Simulation summary

Fr2Cs3HBr4 (Cm) | r2SCAN+D4 | mean electron mass 0.60 electron masses
Ga2Al3N5 (Imm2) | PBEsol | mean electron mass 0.25 electron masses
Cs2SI2Cl2Br2 (Fmmm) | r2SCAN (remark: doubtful) | mean electron mass 0.23 electron masses
orthorhombic MgCd₄S₅ (Imm2, No. 44) | r2SCAN+D3(BJ) | mean electron mass 0.19 electron masses